Compound  Case  Theory  Remark  Infrared intensity I⊥ (per cell, field perpendicular to the surface plane) [km/mol]
Q³ α-cristobalite SiO₂(101) surface (4.9 SiOH nm⁻²)  band of the O-H stretch of weakly hydrogen-bonded OH bonded to Si (the lower in wavenumber of 2 such; 3 modes per cell) at the reacting site before the step O-SiMe3* + WF6 → O-WF5* + SiMe3F (earlier: SiMe3(NMe2) binds at O-H and loses NMe2 as HNMe2), computational cell 1.6 nm² in area  rev-vdW-DF2  not checked against measurements  44